Computed values

Si: the Si(001) surface with 2 As, 1 P and 1 H added, structure 6ce82b | PBEsol | E − E_start: -3.36 eV